Simulation summary

Q: What does ωB97M-V//ωB97X-D3(BJ) give for the gas-phase dissociation Zr(NMe2)3(OSiH3) → Zr(NMe2)3 + SiH3O (remark: not checked against measurements)?
A: The BDE(0 K) is 5.87 eV.

Q: What does r2SCAN-D4//ωB97X-D3(BJ) give for the gas-phase dissociation ZrPh(OMe)3 → Zr(OMe)3 + Ph (remark: not checked against measurements)?
A: The BDE(0 K) is 3.24 eV.

Task: estimate the PBE0-D3(BJ)//ωB97X-D3(BJ) result for the gas-phase dissociation PtF(acac) → Pt(acac) + F (acac: acetylacetonato) (remark: not checked against measurements).
Answer: BDE(0 K) 4.41 eV

Task: estimate the r2SCAN-D4//ωB97X-D3(BJ) result for the gas-phase dissociation MnCp(C2H4)(CO)2 → Mn(C2H4)(CO)2 + Cp (remark: not checked against measurements; the double hybrid and the other functionals disagree).
Answer: BDE(0 K) 3.75 eV

Task: estimate the B2GP-PLYP-D3(BJ)//ωB97X-D3(BJ) result for the gas-phase dissociation P(NH2)(OtBu)2 → P(NH2)(OtBu) + OtBu (remark: not checked against measurements).
Answer: BDE(0 K) 3.87 eV

Q: What does r2SCAN-D4//ωB97X-D3(BJ) give for Nb–tBu bond cleavage in gaseous Nb(tBu)Cl4 to form NbCl4 and tBu (remark: not checked against measurements)?
A: The BDE(0 K) is 1.12 eV.

Q: What does ωB97M-V//ωB97X-D3(BJ) give for the gas-phase dissociation NbCl4(OtBu) → NbCl4 + OtBu (remark: not checked against measurements)?
A: The BDE(0 K) is 3.35 eV.

Task: estimate the B2GP-PLYP-D3(BJ)//ωB97X-D3(BJ) result for the gas-phase dissociation ZrH(vinyl)3 → Zr(vinyl)3 + H (remark: not checked against measurements).
Answer: BDE(0 K) 2.97 eV

Task: estimate the CCSD(T)//ωB97X-D3(BJ) result for the removal of one chlorine atom from an isolated TiCl4(OH2) molecule to leave TiCl3(OH2) (remark: not checked against measurements; some of this molecule's thresholds have a large triples correction).
Answer: BDE(0 K) 3.34 eV

Task: estimate the r2SCAN-D4//ωB97X-D3(BJ) result for the gas-phase dissociation CoCp(CO)(thf) → CoCp(CO) + THF (thf: tetrahydrofuran) (remark: not checked against measurements; the double hybrid and the other functionals disagree; a ground state's spin is unsure).
Answer: BDE(0 K) 0.47 eV

Q: What does ωB97M-V//ωB97X-D3(BJ) give for the gas-phase dissociation MnCp(CO)2(PF3) → Mn(CO)2(PF3) + Cp (remark: not checked against measurements; the double hybrid and the other functionals disagree)?
A: The BDE(0 K) is 4.78 eV.

Task: estimate the r2SCAN-D4//ωB97X-D3(BJ) result for the gas-phase dissociation MoCl5(OSiMe3) → MoCl4(OSiMe3) + Cl (remark: not checked against measurements).
Answer: BDE(0 K) 1.75 eV

Task: estimate the ωB97M-V//ωB97X-D3(BJ) result for Nb–tBu bond cleavage in gaseous Nb(tBu)F4 to form NbF4 and tBu (remark: not checked against measurements).
Answer: BDE(0 K) 1.96 eV

Task: estimate the PBE0-D3(BJ)//ωB97X-D3(BJ) result for loss of the hfac ligand from gas-phase TiCl3(hfac) to give TiCl3 (hfac: hexafluoroacetylacetonato) (remark: not checked against measurements).
Answer: BDE(0 K) 3.69 eV

Q: What does B2GP-PLYP-D3(BJ)//ωB97X-D3(BJ) give for the gas-phase dissociation Mg(OH)(Me-amd) → Mg(OH) + Me-amd (Me-amd: N,N'-dimethylacetamidinato) (remark: not checked against measurements)?
A: The BDE(0 K) is 4.42 eV.

Q: What does PBE0-D3(BJ)//ωB97X-D3(BJ) give for the gas-phase dissociation CoH(cod) → Co(cod) + H (cod: 1,5-cyclooctadiene) (remark: not checked against measurements; a ground state's spin is unsure)?
A: The BDE(0 K) is 2.61 eV.

Q: What does ωB97M-V//ωB97X-D3(BJ) give for the gas-phase dissociation CoFCl(tmeda) → CoCl(tmeda) + F (tmeda: tetramethylethylenediamine) (remark: not checked against measurements)?
A: The BDE(0 K) is 5.15 eV.

Q: What does r2SCAN-D4//ωB97X-D3(BJ) give for the gas-phase dissociation W(vtms)(CO)4 → W(vtms)(CO)3 + CO (vtms: vinyltrimethylsilane) (remark: not checked against measurements)?
A: The BDE(0 K) is 1.68 eV.

Q: What does B2GP-PLYP-D3(BJ)//ωB97X-D3(BJ) give for the gas-phase dissociation Ti(GeH3)(NMe2)3 → Ti(NMe2)3 + GeH3 (remark: not checked against measurements)?
A: The BDE(0 K) is 2.84 eV.

Q: What does B2GP-PLYP-D3(BJ)//ωB97X-D3(BJ) give for the gas-phase dissociation Ti(SiMe3)(OMe)3 → Ti(OMe)3 + SiMe3 (remark: not checked against measurements)?
A: The BDE(0 K) is 2.18 eV.

Q: What does B2GP-PLYP-D3(BJ)//ωB97X-D3(BJ) give for the gas-phase dissociation CoCp(SMe2) → Co(SMe2) + Cp (remark: not checked against measurements; a ground state's spin is unsure)?
A: The BDE(0 K) is 4.23 eV.

Q: What does ωB97M-V//ωB97X-D3(BJ) give for gas-phase Pd(NH2)(acac) → Pd(NH2) + acac (acac: acetylacetonato) (remark: not checked against measurements)?
A: The BDE(0 K) is 2.76 eV.

Task: estimate the CCSD(T)//ωB97X-D3(BJ) result for the gas-phase dissociation HNsBu2 → CH3CHNHCH(CH3)CH2CH3 + C2H5 (parent molecule: di-sec-butylamine) (remark: not checked against measurements).
Answer: BDE(0 K) 3.40 eV

Q: What does PBE0-D3(BJ)//ωB97X-D3(BJ) give for the gas-phase dissociation TePh2 → TePh + Ph (remark: not checked against measurements)?
A: The BDE(0 K) is 2.63 eV.

Task: estimate the r2SCAN-D4//ωB97X-D3(BJ) result for the gas-phase dissociation Y(NH2)(OEt)2 → Y(NH2)(OEt) + OEt (remark: not checked against measurements; a structure keeps a stray imaginary mode).
Answer: BDE(0 K) 4.56 eV

Task: estimate the ωB97M-V//ωB97X-D3(BJ) result for the gas-phase dissociation Co(CO)2(NO)(SMe2) → Co(CO)2(SMe2) + NO (remark: not checked against measurements; spin-contaminated).
Answer: BDE(0 K) 1.69 eV

Q: What does CCSD(T)//ωB97X-D3(BJ) give for cleavage of the TeCl–NiPr2 bond in gas-phase TeCl(NiPr2) (remark: not checked against measurements)?
A: The BDE(0 K) is 2.05 eV.

Task: estimate the CCSD(T)//ωB97X-D3(BJ) result for the gas-phase dissociation SnMe(OMe)2 → SnMe(OMe) + OCH3 (remark: not checked against measurements).
Answer: BDE(0 K) 1.86 eV

Q: What does r2SCAN-D4//ωB97X-D3(BJ) give for the gas-phase dissociation Ti(MeCp)H3 → Ti(MeCp)H2 + H (remark: not checked against measurements)?
A: The BDE(0 K) is 2.52 eV.

Task: estimate the CCSD(T)//ωB97X-D3(BJ) result for the gas-phase dissociation BCl2(NEt2) → BCl(NEt2) + Cl (remark: not checked against measurements).
Answer: BDE(0 K) 5.16 eV

Task: estimate the CCSD(T)//ωB97X-D3(BJ) result for the gas-phase dissociation ScCl3(SMe2) → ScCl2(SMe2) + Cl (remark: not checked against measurements).
Answer: BDE(0 K) 5.53 eV

Task: estimate the r2SCAN-D4//ωB97X-D3(BJ) result for the gas-phase dissociation Ru(NH2)(hfac)(CO)2 → Ru(NH2)(hfac)(CO) + CO (hfac: hexafluoroacetylacetonato) (remark: not checked against measurements; a ground state's spin is unsure).
Answer: BDE(0 K) 1.81 eV